DFT results

| formula | space group | functional | heat of formation [eV atom⁻¹] |
|---|---|---|---|
| Mg$_3$Cu$_4$Al$_7$ | C2/m, no. 12 | r2SCAN | -0.13 |
| MgFe$_3$Ru$_3$P$_4$ | P$\bar{6}$m2, no. 187 | r2SCAN | -0.52 |
| Li$_4$GdSbO$_6$ | C2, no. 5 | r2SCAN | -2.32 |
| LaI$_2$ | I4/mmm, no. 139 | r2SCAN+rVV10 | -1.65 |
| Zr$_4$AuGe | P4/mcc, no. 124 | r2SCAN | -0.58 |
| La$_4$RuIr | C2/c, no. 15 | r2SCAN | -0.47 |
| RbAg$_2$VS$_4$ | Ama2, no. 40 | r2SCAN+rVV10 | -0.79 |
| K$_2$UZrO$_6$ | Fm$\bar{3}$m, no. 225 | r2SCAN | -3.12 |
| TlGaP$_4$O$_{12}$ | C2/m, no. 12 | r2SCAN | -2.21 |
| SrAgCu$_2$F$_8$ | I$\bar{4}$, no. 82 | r2SCAN | -2.22 |
| Y5Ir2Bi | I4/mcm | r2SCAN | -0.84 |
| Sc3MgO | Pm | r2SCAN | -1.24 |
| Na$_2$TlCdF$_8$ | Pmmm, no. 47 | r2SCAN | -2.27 |
| Nb$_2$Mn$_3$Pt | R$\bar{3}$m, no. 166 | r2SCAN | -0.27 |
| Y$_3$Au$_4$ | R$\bar{3}$, no. 148 | r2SCAN | -0.93 |
| Zr$_2$TiNiIr$_2$Al$_3$ | Amm2, no. 38 | r2SCAN | -0.86 |
| TiTa$_2$AlC$_2$ | P6$_3$/mmc, no. 194 | r2SCAN | -0.77 |
| Cu2MnTi3(PO4)6 | P1 | r2SCAN+U | -2.50 |
| Rb$_2$Mg$_3$NpF$_{12}$ | R$\bar{3}$m, no. 166 | r2SCAN | -3.68 |
| CrAlSi | Cm | r2SCAN | -0.15 |
| Ca$_4$RhAu$_2$ | R$\bar{3}$m, no. 166 | r2SCAN | -0.61 |
| Ag$_2$NpO$_2$(PO$_4$)$_2$ | C2/m, no. 12 | r2SCAN | -1.97 |
| CaPt4P2 | P42/mnm | r2SCAN | -0.76 |
| Fe$_2$CoSn | F$\bar{4}$3m, no. 216 | r2SCAN | 0.07 |
| BaSc$_2$S$_3$ | P$\bar{3}$m1, no. 164 | r2SCAN | -2.13 |
| Rb$_3$CuO$_3$ | P$\bar{1}$, no. 2 | r2SCAN | -1.17 |
| Sc4Fe3Al16 | P4/mmm | r2SCAN | -0.36 |
| ScCuIn | P$\bar{6}$2m, no. 189 | r2SCAN | -0.43 |
| BaPd$_4$In$_2$Sn | R$\bar{3}$m, no. 166 | r2SCAN | -0.57 |
| RbNaIn4 | P6/mmm | r2SCAN | -0.25 |
| PbMnO$_3$ | C2/c, no. 15 | r2SCAN+U | -1.61 |
| Na2Sc2RhO6 | C2/m | r2SCAN | -2.46 |